Relaxed structures from a DFT study of Si2Cl6 adsorbed on bare Cu(100)

They can include metastable forms and reference structures, such as a clean host or a free molecule. Learned potentials proposed many of the starting structures, and made any amorphous part.

A slab (Cl6Cu64Si2), relaxed in r2SCAN+rVV10 with the first 32 atoms held:
72
Lattice="10.07 0 0 0 10.07 0 0 0 26" pbc="T T F"
Cu 1.259 1.259 5
Cu 3.776 1.259 5
Cu 6.294 1.259 5
Cu 8.811 1.259 5
Cu 1.259 3.776 5
Cu 3.776 3.776 5
Cu 6.294 3.776 5
Cu 8.811 3.776 5
Cu 1.259 6.294 5
Cu 3.776 6.294 5
Cu 6.294 6.294 5
Cu 8.811 6.294 5
Cu 1.259 8.811 5
Cu 3.776 8.811 5
Cu 6.294 8.811 5
Cu 8.811 8.811 5
Cu 0 0 6.78
Cu 2.518 0 6.78
Cu 5.035 0 6.78
Cu 7.553 0 6.78
Cu 0 2.518 6.78
Cu 2.518 2.518 6.78
Cu 5.035 2.518 6.78
Cu 7.553 2.518 6.78
Cu 0 5.035 6.78
Cu 2.518 5.035 6.78
Cu 5.035 5.035 6.78
Cu 7.553 5.035 6.78
Cu 0 7.553 6.78
Cu 2.518 7.553 6.78
Cu 5.035 7.553 6.78
Cu 7.553 7.553 6.78
Cu 1.259 1.259 8.57
Cu 3.772 1.26 8.572
Cu 6.294 1.26 8.569
Cu 8.816 1.259 8.572
Cu 1.259 3.773 8.571
Cu 3.778 3.778 8.579
Cu 6.293 3.781 8.583
Cu 8.809 3.778 8.579
Cu 1.259 6.294 8.566
Cu 3.779 6.294 8.579
Cu 6.294 6.293 8.593
Cu 8.809 6.294 8.58
Cu 1.26 8.815 8.571
Cu 3.778 8.811 8.577
Cu 6.295 8.81 8.58
Cu 8.811 8.811 8.578
Cu 0.003 0.002 10.309
Cu 2.516 0.002 10.309
Cu 5.036 0.01 10.306
Cu 7.552 0.011 10.305
Cu 0.002 2.517 10.309
Cu 2.516 2.517 10.309
Cu 5.036 2.509 10.306
Cu 7.552 2.509 10.306
Cu 0.009 5.037 10.305
Cu 2.507 5.037 10.304
Cu 5.031 5.037 10.329
Cu 7.556 5.036 10.328
Cu 0.01 7.551 10.304
Cu 2.511 7.551 10.305
Cu 5.034 7.555 10.321
Cu 7.556 7.554 10.322
Cl 7.937 4.493 13.306
Cl 4.611 4.552 13.282
Cl 7.994 8.243 13.296
Cl 4.665 8.315 13.343
Si 6.28 5.219 14.252
Si 6.326 7.575 14.266
Cl 6.252 4.524 16.163
Cl 6.374 8.244 16.185

A slab (Cl6Cu64Si2), relaxed in r2SCAN+rVV10 with the first 32 atoms held:
72
Lattice="10.07 0 0 0 10.07 0 0 0 26" pbc="T T F"
Cu 1.259 1.259 5
Cu 3.776 1.259 5
Cu 6.294 1.259 5
Cu 8.811 1.259 5
Cu 1.259 3.776 5
Cu 3.776 3.776 5
Cu 6.294 3.776 5
Cu 8.811 3.776 5
Cu 1.259 6.294 5
Cu 3.776 6.294 5
Cu 6.294 6.294 5
Cu 8.811 6.294 5
Cu 1.259 8.811 5
Cu 3.776 8.811 5
Cu 6.294 8.811 5
Cu 8.811 8.811 5
Cu 0 0 6.78
Cu 2.518 0 6.78
Cu 5.035 0 6.78
Cu 7.553 0 6.78
Cu 0 2.518 6.78
Cu 2.518 2.518 6.78
Cu 5.035 2.518 6.78
Cu 7.553 2.518 6.78
Cu 0 5.035 6.78
Cu 2.518 5.035 6.78
Cu 5.035 5.035 6.78
Cu 7.553 5.035 6.78
Cu 0 7.553 6.78
Cu 2.518 7.553 6.78
Cu 5.035 7.553 6.78
Cu 7.553 7.553 6.78
Cu 1.26 1.26 8.576
Cu 3.775 1.261 8.577
Cu 6.295 1.258 8.572
Cu 8.809 1.256 8.572
Cu 1.255 3.772 8.577
Cu 3.78 3.774 8.578
Cu 6.292 3.778 8.578
Cu 8.812 3.777 8.576
Cu 1.257 6.297 8.578
Cu 3.781 6.298 8.577
Cu 6.294 6.293 8.576
Cu 8.814 6.293 8.577
Cu 1.261 8.809 8.577
Cu 3.776 8.811 8.576
Cu 6.297 8.814 8.572
Cu 8.811 8.812 8.572
Cu 2.518 0 10.304
Cu 5.035 0.003 10.311
Cu 7.553 0 10.312
Cu 2.517 2.521 10.324
Cu 5.041 2.511 10.307
Cu 7.55 2.518 10.311
Cu 10.06 2.507 10.303
Cu 0.004 5.034 10.323
Cu 2.518 5.035 10.285
Cu 5.033 5.036 10.325
Cu 7.555 5.035 10.304
Cu 2.519 7.549 10.324
Cu 5.047 7.564 10.301
Cu 7.556 7.552 10.311
Cu 10.065 7.559 10.308
Cu 0 10.068 10.311
Cl 2.391 2.514 13.32
Cl 0.051 4.9 13.336
Cl 5.094 5.168 13.301
Cl 2.75 7.552 13.32
Si 3.421 5.859 14.247
Si 1.736 4.206 14.258
Cl 1.276 3.742 16.183
Cl 3.909 6.325 16.165

A slab (Cl6Cu64Si2), relaxed in r2SCAN+rVV10 with the first 32 atoms held:
72
Lattice="10.07 0 0 0 10.07 0 0 0 26" pbc="T T F"
Cu 1.259 1.259 5
Cu 3.776 1.259 5
Cu 6.294 1.259 5
Cu 8.811 1.259 5
Cu 1.259 3.776 5
Cu 3.776 3.776 5
Cu 6.294 3.776 5
Cu 8.811 3.776 5
Cu 1.259 6.294 5
Cu 3.776 6.294 5
Cu 6.294 6.294 5
Cu 8.811 6.294 5
Cu 1.259 8.811 5
Cu 3.776 8.811 5
Cu 6.294 8.811 5
Cu 8.811 8.811 5
Cu 0 0 6.78
Cu 2.518 0 6.78
Cu 5.035 0 6.78
Cu 7.553 0 6.78
Cu 0 2.518 6.78
Cu 2.518 2.518 6.78
Cu 5.035 2.518 6.78
Cu 7.553 2.518 6.78
Cu 0 5.035 6.78
Cu 2.518 5.035 6.78
Cu 5.035 5.035 6.78
Cu 7.553 5.035 6.78
Cu 0 7.553 6.78
Cu 2.518 7.553 6.78
Cu 5.035 7.553 6.78
Cu 7.553 7.553 6.78
Cu 1.262 1.26 8.574
Cu 3.774 1.259 8.575
Cu 6.29 1.259 8.57
Cu 8.815 1.259 8.571
Cu 1.259 3.773 8.572
Cu 3.776 3.775 8.575
Cu 6.296 3.777 8.578
Cu 8.811 3.779 8.579
Cu 1.259 6.293 8.571
Cu 3.777 6.294 8.575
Cu 6.298 6.294 8.587
Cu 8.807 6.294 8.585
Cu 1.259 8.816 8.572
Cu 3.777 8.813 8.576
Cu 6.295 8.81 8.579
Cu 8.811 8.81 8.578
Cu 0.001 0.002 10.309
Cu 2.517 0 10.314
Cu 5.036 0.002 10.312
Cu 7.551 0.011 10.304
Cu 0 2.517 10.311
Cu 2.518 2.519 10.315
Cu 5.036 2.516 10.312
Cu 7.552 2.508 10.304
Cu 0.01 5.035 10.307
Cu 2.514 5.034 10.308
Cu 5.03 5.03 10.306
Cu 7.551 5.029 10.329
Cu 0.012 7.552 10.306
Cu 2.512 7.555 10.305
Cu 5.032 7.555 10.312
Cu 7.552 7.559 10.328
Cl 8.081 7.953 13.244
Cl 7.742 4.639 13.291
Cl 4.143 6.634 13.334
Si 7.529 6.35 14.388
Si 5.299 6.596 15.015
Cl 8.713 6.253 16.037
Cl 5.088 8.339 16.038
Cl 4.757 5.025 16.185

A slab (Cl6Cu64Si2), relaxed in r2SCAN+rVV10 with the first 32 atoms held:
72
Lattice="10.07 0 0 0 10.07 0 0 0 26" pbc="T T F"
Cu 1.259 1.259 5
Cu 3.776 1.259 5
Cu 6.294 1.259 5
Cu 8.811 1.259 5
Cu 1.259 3.776 5
Cu 3.776 3.776 5
Cu 6.294 3.776 5
Cu 8.811 3.776 5
Cu 1.259 6.294 5
Cu 3.776 6.294 5
Cu 6.294 6.294 5
Cu 8.811 6.294 5
Cu 1.259 8.811 5
Cu 3.776 8.811 5
Cu 6.294 8.811 5
Cu 8.811 8.811 5
Cu 0 0 6.78
Cu 2.518 0 6.78
Cu 5.035 0 6.78
Cu 7.553 0 6.78
Cu 0 2.518 6.78
Cu 2.518 2.518 6.78
Cu 5.035 2.518 6.78
Cu 7.553 2.518 6.78
Cu 0 5.035 6.78
Cu 2.518 5.035 6.78
Cu 5.035 5.035 6.78
Cu 7.553 5.035 6.78
Cu 0 7.553 6.78
Cu 2.518 7.553 6.78
Cu 5.035 7.553 6.78
Cu 7.553 7.553 6.78
Cu 6.307 3.775 8.537
Cu 1.26 1.256 8.575
Cu 3.773 1.255 8.562
Cu 6.27 1.264 8.577
Cu 8.786 1.283 8.57
Cu 1.287 3.759 8.595
Cu 3.769 3.753 8.584
Cu 8.813 3.796 8.568
Cu 1.272 6.273 8.564
Cu 3.793 6.273 8.59
Cu 6.309 6.306 8.582
Cu 8.814 6.299 8.576
Cu 1.265 8.824 8.573
Cu 3.779 8.805 8.593
Cu 6.262 8.825 8.598
Cu 8.8 8.819 8.551
Cu 7.543 0.031 10.295
Cu 10.042 2.521 10.285
Cu 7.529 2.561 10.35
Cu 0.037 5.038 10.289
Cu 5.079 4.995 10.296
Cu 2.489 7.525 10.276
Cu 0.01 7.566 10.287
Cu 7.575 7.607 10.295
Cu 10.023 10.068 10.286
Cu 2.49 2.502 10.357
Cu 5.065 2.549 10.376
Cu 2.544 5.02 10.376
Cu 7.604 5.077 10.368
Cu 5.041 7.516 10.372
Cu 2.436 9.998 10.36
Cu 5.045 10.063 10.357
Cl 3.595 1.061 12.029
Si 6.296 3.982 12.104
Cl 2.704 4.864 12.919
Cl 7.918 5.294 12.856
Cl 4.861 7.382 12.886
Si 4.713 5.327 13.315
Cl 6.494 2.414 13.488
Cl 4.886 5.214 15.345

A slab (Cl6Cu64Si2), relaxed in r2SCAN+rVV10 with the first 32 atoms held:
72
Lattice="10.07 0 0 0 10.07 0 0 0 26" pbc="T T F"
Cu 1.259 1.259 5
Cu 3.776 1.259 5
Cu 6.294 1.259 5
Cu 8.811 1.259 5
Cu 1.259 3.776 5
Cu 3.776 3.776 5
Cu 6.294 3.776 5
Cu 8.811 3.776 5
Cu 1.259 6.294 5
Cu 3.776 6.294 5
Cu 6.294 6.294 5
Cu 8.811 6.294 5
Cu 1.259 8.811 5
Cu 3.776 8.811 5
Cu 6.294 8.811 5
Cu 8.811 8.811 5
Cu 0 0 6.78
Cu 2.518 0 6.78
Cu 5.035 0 6.78
Cu 7.553 0 6.78
Cu 0 2.518 6.78
Cu 2.518 2.518 6.78
Cu 5.035 2.518 6.78
Cu 7.553 2.518 6.78
Cu 0 5.035 6.78
Cu 2.518 5.035 6.78
Cu 5.035 5.035 6.78
Cu 7.553 5.035 6.78
Cu 0 7.553 6.78
Cu 2.518 7.553 6.78
Cu 5.035 7.553 6.78
Cu 7.553 7.553 6.78
Cu 3.776 1.266 8.544
Cu 6.283 3.751 8.548
Cu 6.31 6.319 8.537
Cu 1.267 1.26 8.571
Cu 6.285 1.261 8.576
Cu 8.813 1.255 8.553
Cu 1.28 3.769 8.593
Cu 3.779 3.779 8.601
Cu 8.802 3.787 8.563
Cu 1.267 6.285 8.582
Cu 3.77 6.281 8.585
Cu 8.792 6.296 8.597
Cu 1.273 8.817 8.587
Cu 3.774 8.828 8.579
Cu 6.294 8.819 8.602
Cu 8.801 8.79 8.576
Cu 7.578 0.014 10.293
Cu 2.479 2.518 10.347
Cu 7.576 2.503 10.296
Cu 10.056 2.515 10.289
Cu 7.528 5 10.333
Cu 10.045 5.029 10.294
Cu 5.083 5.06 10.304
Cu 0.016 7.549 10.304
Cu 2.509 7.549 10.331
Cu 5.026 7.554 10.283
Cu 2.482 10.053 10.34
Cu 5.072 10.062 10.34
Cu 10.059 10.067 10.292
Cu 5.069 2.558 10.355
Cu 2.511 5.037 10.377
Cu 7.567 7.567 10.406
Cl 3.816 1.264 12.001
Si 6.207 5.382 12.305
Cl 2.609 4.699 12.949
Cl 7.273 7.169 12.907
Cl 3.549 7.855 12.966
Si 4.21 5.942 13.464
Cl 6.923 3.883 13.576
Cl 4.341 5.892 15.497

A slab (Cl6Cu64Si2), relaxed in r2SCAN+rVV10 with the first 32 atoms held:
72
Lattice="10.07 0 0 0 10.07 0 0 0 26" pbc="T T F"
Cu 1.259 1.259 5
Cu 3.776 1.259 5
Cu 6.294 1.259 5
Cu 8.811 1.259 5
Cu 1.259 3.776 5
Cu 3.776 3.776 5
Cu 6.294 3.776 5
Cu 8.811 3.776 5
Cu 1.259 6.294 5
Cu 3.776 6.294 5
Cu 6.294 6.294 5
Cu 8.811 6.294 5
Cu 1.259 8.811 5
Cu 3.776 8.811 5
Cu 6.294 8.811 5
Cu 8.811 8.811 5
Cu 0 0 6.78
Cu 2.518 0 6.78
Cu 5.035 0 6.78
Cu 7.553 0 6.78
Cu 0 2.518 6.78
Cu 2.518 2.518 6.78
Cu 5.035 2.518 6.78
Cu 7.553 2.518 6.78
Cu 0 5.035 6.78
Cu 2.518 5.035 6.78
Cu 5.035 5.035 6.78
Cu 7.553 5.035 6.78
Cu 0 7.553 6.78
Cu 2.518 7.553 6.78
Cu 5.035 7.553 6.78
Cu 7.553 7.553 6.78
Cu 1.242 3.78 8.541
Cu 3.81 3.774 8.549
Cu 1.273 1.275 8.577
Cu 3.786 1.291 8.601
Cu 6.292 1.262 8.573
Cu 8.801 1.271 8.581
Cu 6.305 3.77 8.552
Cu 8.808 3.772 8.597
Cu 1.258 6.298 8.589
Cu 3.776 6.299 8.595
Cu 6.288 6.281 8.575
Cu 8.805 6.264 8.598
Cu 1.26 8.812 8.58
Cu 3.759 8.81 8.581
Cu 6.283 8.805 8.558
Cu 8.815 8.806 8.553
Cu 2.515 0.043 10.302
Cu 0.023 2.481 10.319
Cu 2.545 5.025 10.281
Cu 5.025 5.058 10.342
Cu 5.036 7.565 10.317
Cu 7.541 7.557 10.291
Cu 10.033 7.569 10.304
Cu 7.553 10.03 10.287
Cu 5.033 10.053 10.298
Cu 10.065 10.069 10.296
Cu 7.593 2.443 10.356
Cu 5.028 2.493 10.356
Cu 2.517 2.574 10.367
Cu 0.009 5.053 10.36
Cu 7.557 5.069 10.356
Cu 2.502 7.574 10.367
Cl 6.462 3.672 12.009
Si 2.151 4.067 12.308
Cl 0.043 4.085 12.775
Cl 1.77 7.675 12.919
Cl 4.761 6.414 13.428
Cl 2.95 2.57 13.537
Si 2.762 5.96 13.6
Cl 2.317 5.804 15.583

A slab (Cl6Cu64Si2), relaxed in rev-vdW-DF2 with the first 32 atoms held:
72
Lattice="10.204 0 0 0 10.204 0 0 0 26.3458" pbc="T T F"
Cu 1.276 1.276 5.066
Cu 3.826 1.276 5.066
Cu 6.378 1.276 5.066
Cu 8.928 1.276 5.066
Cu 1.276 3.826 5.066
Cu 3.826 3.826 5.066
Cu 6.378 3.826 5.066
Cu 8.928 3.826 5.066
Cu 1.276 6.378 5.066
Cu 3.826 6.378 5.066
Cu 6.378 6.378 5.066
Cu 8.928 6.378 5.066
Cu 1.276 8.928 5.066
Cu 3.826 8.928 5.066
Cu 6.378 8.928 5.066
Cu 8.928 8.928 5.066
Cu 0 0 6.87
Cu 2.551 0 6.87
Cu 5.102 0 6.87
Cu 7.653 0 6.87
Cu 0 2.551 6.87
Cu 2.551 2.551 6.87
Cu 5.102 2.551 6.87
Cu 7.653 2.551 6.87
Cu 0 5.102 6.87
Cu 2.551 5.102 6.87
Cu 5.102 5.102 6.87
Cu 7.653 5.102 6.87
Cu 0 7.653 6.87
Cu 2.551 7.653 6.87
Cu 5.102 7.653 6.87
Cu 7.653 7.653 6.87
Cu 1.276 1.275 8.682
Cu 3.824 1.275 8.683
Cu 6.378 1.275 8.681
Cu 8.932 1.275 8.683
Cu 1.275 3.824 8.682
Cu 3.826 3.826 8.686
Cu 6.378 3.827 8.687
Cu 8.929 3.827 8.686
Cu 1.275 6.378 8.678
Cu 3.827 6.378 8.686
Cu 6.378 6.378 8.694
Cu 8.928 6.378 8.687
Cu 1.275 8.931 8.682
Cu 3.827 8.928 8.687
Cu 6.378 8.927 8.689
Cu 8.928 8.928 8.687
Cu 0.001 0.001 10.445
Cu 2.55 0.001 10.445
Cu 5.103 0.005 10.441
Cu 7.653 0.005 10.441
Cu 5.102 2.544 10.44
Cu 7.653 2.545 10.44
Cu 0.002 2.55 10.445
Cu 2.55 2.55 10.444
Cu 0.005 5.103 10.441
Cu 2.545 5.104 10.44
Cu 5.1 5.102 10.447
Cu 7.654 5.101 10.447
Cu 0.006 7.652 10.441
Cu 2.545 7.652 10.44
Cu 5.099 7.652 10.451
Cu 7.655 7.652 10.452
Cl 4.672 4.374 13.587
Cl 8.019 4.367 13.603
Cl 4.678 8.142 13.586
Cl 8.023 8.136 13.593
Si 6.343 5.071 14.557
Si 6.347 7.438 14.553
Cl 6.331 4.38 16.484
Cl 6.343 8.133 16.478

A slab (Cl6Cu64Si2), relaxed in vdW-DF2 with the first 32 atoms held:
72
Lattice="10.6168 0 0 0 10.6168 0 0 0 27.4118" pbc="T T F"
Cu 1.327 1.327 5.271
Cu 3.981 1.327 5.271
Cu 6.636 1.327 5.271
Cu 9.289 1.327 5.271
Cu 1.327 3.981 5.271
Cu 3.981 3.981 5.271
Cu 6.636 3.981 5.271
Cu 9.289 3.981 5.271
Cu 1.327 6.636 5.271
Cu 3.981 6.636 5.271
Cu 6.636 6.636 5.271
Cu 9.289 6.636 5.271
Cu 1.327 9.289 5.271
Cu 3.981 9.289 5.271
Cu 6.636 9.289 5.271
Cu 9.289 9.289 5.271
Cu 0 0 7.148
Cu 2.655 0 7.148
Cu 5.308 0 7.148
Cu 7.963 0 7.148
Cu 0 2.655 7.148
Cu 2.655 2.655 7.148
Cu 5.308 2.655 7.148
Cu 7.963 2.655 7.148
Cu 0 5.308 7.148
Cu 2.655 5.308 7.148
Cu 5.308 5.308 7.148
Cu 7.963 5.308 7.148
Cu 0 7.963 7.148
Cu 2.655 7.963 7.148
Cu 5.308 7.963 7.148
Cu 7.963 7.963 7.148
Cu 1.327 1.327 9.033
Cu 3.978 1.327 9.032
Cu 6.636 1.327 9.03
Cu 9.293 1.327 9.032
Cu 1.328 3.979 9.032
Cu 3.98 3.98 9.034
Cu 6.636 3.98 9.034
Cu 9.291 3.98 9.034
Cu 1.328 6.636 9.029
Cu 3.979 6.636 9.033
Cu 6.636 6.636 9.034
Cu 9.293 6.636 9.032
Cu 1.327 9.292 9.032
Cu 3.98 9.291 9.034
Cu 6.636 9.291 9.034
Cu 9.291 9.291 9.034
Cu 5.307 5.309 10.847
Cu 7.964 5.31 10.846
Cu 5.307 7.962 10.848
Cu 7.965 7.963 10.848
Cu 0.001 0 10.857
Cu 2.654 0 10.857
Cu 5.309 0.005 10.851
Cu 7.963 0.005 10.852
Cu 5.309 2.649 10.851
Cu 7.963 2.649 10.85
Cu 0.001 2.654 10.857
Cu 2.654 2.654 10.857
Cu 0.005 5.309 10.852
Cu 2.651 5.309 10.854
Cu 0.004 7.962 10.853
Cu 2.65 7.962 10.852
Cl 4.987 4.661 14.308
Cl 8.364 4.736 14.261
Cl 4.927 8.474 14.266
Cl 8.303 8.548 14.304
Si 6.673 5.408 15.258
Si 6.62 7.801 15.259
Cl 6.718 4.707 17.205
Cl 6.581 8.503 17.204

A slab (Cl6Cu64Si2), relaxed in rev-vdW-DF2 with the first 32 atoms held:
72
Lattice="10.204 0 0 0 10.204 0 0 0 26.3458" pbc="T T F"
Cu 1.276 1.276 5.066
Cu 3.826 1.276 5.066
Cu 6.378 1.276 5.066
Cu 8.928 1.276 5.066
Cu 1.276 3.826 5.066
Cu 3.826 3.826 5.066
Cu 6.378 3.826 5.066
Cu 8.928 3.826 5.066
Cu 1.276 6.378 5.066
Cu 3.826 6.378 5.066
Cu 6.378 6.378 5.066
Cu 8.928 6.378 5.066
Cu 1.276 8.928 5.066
Cu 3.826 8.928 5.066
Cu 6.378 8.928 5.066
Cu 8.928 8.928 5.066
Cu 0 0 6.87
Cu 2.551 0 6.87
Cu 5.102 0 6.87
Cu 7.653 0 6.87
Cu 0 2.551 6.87
Cu 2.551 2.551 6.87
Cu 5.102 2.551 6.87
Cu 7.653 2.551 6.87
Cu 0 5.102 6.87
Cu 2.551 5.102 6.87
Cu 5.102 5.102 6.87
Cu 7.653 5.102 6.87
Cu 0 7.653 6.87
Cu 2.551 7.653 6.87
Cu 5.102 7.653 6.87
Cu 7.653 7.653 6.87
Cu 6.395 6.403 8.649
Cu 1.283 1.277 8.682
Cu 3.826 1.283 8.655
Cu 6.368 1.276 8.686
Cu 8.932 1.271 8.663
Cu 1.298 3.82 8.704
Cu 3.829 3.83 8.711
Cu 6.367 3.801 8.659
Cu 8.92 3.838 8.674
Cu 1.28 6.367 8.688
Cu 3.822 6.364 8.692
Cu 8.909 6.38 8.707
Cu 1.285 8.937 8.694
Cu 3.824 8.945 8.687
Cu 6.378 8.935 8.712
Cu 8.918 8.908 8.687
Cu 7.676 0.014 10.43
Cu 7.676 2.536 10.428
Cu 10.191 2.549 10.427
Cu 5.148 5.126 10.436
Cu 10.182 5.096 10.429
Cu 0.017 7.65 10.439
Cu 2.541 7.651 10.446
Cu 5.088 7.657 10.416
Cu 10.193 10.201 10.43
Cu 2.513 2.554 10.476
Cu 5.135 2.588 10.482
Cu 2.548 5.109 10.507
Cu 7.631 5.067 10.465
Cu 7.665 7.669 10.533
Cu 2.516 10.183 10.468
Cu 5.136 10.193 10.47
Cl 3.869 1.292 12.152
Si 6.275 5.423 12.462
Cl 2.657 4.798 13.136
Cl 7.391 7.195 13.065
Cl 3.677 7.959 13.21
Cl 6.981 3.88 13.708
Si 4.297 6.012 13.67
Cl 4.438 5.906 15.715

A slab (Cl6Cu64Si2), relaxed in vdW-DF2 with the first 32 atoms held:
72
Lattice="10.6168 0 0 0 10.6168 0 0 0 27.4118" pbc="T T F"
Cu 1.327 1.327 5.271
Cu 3.981 1.327 5.271
Cu 6.636 1.327 5.271
Cu 9.289 1.327 5.271
Cu 1.327 3.981 5.271
Cu 3.981 3.981 5.271
Cu 6.636 3.981 5.271
Cu 9.289 3.981 5.271
Cu 1.327 6.636 5.271
Cu 3.981 6.636 5.271
Cu 6.636 6.636 5.271
Cu 9.289 6.636 5.271
Cu 1.327 9.289 5.271
Cu 3.981 9.289 5.271
Cu 6.636 9.289 5.271
Cu 9.289 9.289 5.271
Cu 0 0 7.148
Cu 2.655 0 7.148
Cu 5.308 0 7.148
Cu 7.963 0 7.148
Cu 0 2.655 7.148
Cu 2.655 2.655 7.148
Cu 5.308 2.655 7.148
Cu 7.963 2.655 7.148
Cu 0 5.308 7.148
Cu 2.655 5.308 7.148
Cu 5.308 5.308 7.148
Cu 7.963 5.308 7.148
Cu 0 7.963 7.148
Cu 2.655 7.963 7.148
Cu 5.308 7.963 7.148
Cu 7.963 7.963 7.148
Cu 1.342 1.321 9.045
Cu 6.627 1.339 9.019
Cu 9.299 1.318 9.012
Cu 1.354 3.954 9.049
Cu 6.62 3.999 9.033
Cu 9.283 3.994 9.016
Cu 1.324 6.633 9.012
Cu 4.004 6.613 9.028
Cu 6.633 6.629 9.03
Cu 9.279 6.639 9.03
Cu 3.956 9.314 9.048
Cu 6.639 9.282 9.013
Cu 9.295 9.285 9.016
Cu 3.96 1.34 9.068
Cu 3.982 3.967 9.085
Cu 1.341 9.314 9.051
Cu 7.961 0.002 10.845
Cu 7.984 2.643 10.823
Cu 10.566 2.669 10.823
Cu 10.61 5.311 10.83
Cu 2.652 7.923 10.829
Cu 0.003 7.96 10.846
Cu 5.311 7.999 10.831
Cu 7.97 7.983 10.844
Cu 5.357 10.605 10.821
Cu 10.56 10.6 10.834
Cu 5.363 2.636 10.87
Cu 2.624 5.333 10.852
Cu 7.993 5.304 10.855
Cu 2.638 2.735 10.969
Cu 5.313 5.353 10.955
Cu 2.658 10.495 10.978
Cl 2.485 1.295 12.847
Si 5.66 5.159 13.234
Cl 5.735 3.107 13.88
Cl 7.443 6.045 14.031
Cl 2.108 5.204 14.064
Cl 3.766 8.143 14.19
Si 3.942 6.089 14.617
Cl 4.18 5.863 16.663
